Computed values

ωB97M-V//ωB97X-D3(BJ) predicts that gaseous Co(CO)(NO) (name: carbonyl(nitrosyl)cobalt) (remark: spin-contaminated) has a Co 4s contribution to the orbital from which the electron is removed in vertical ionisation of 4 %.